DFT results

α-quartz SiO2 (P3221, #154), complex of Al at the Si position and C at the O position, charge state +1 | r2SCAN | Bader charge of Si (one atom 4.0 Å from the defect's centre) 3.22 e | Bader charge of O (one atom 4.4 Å from the defect's centre) -1.60 e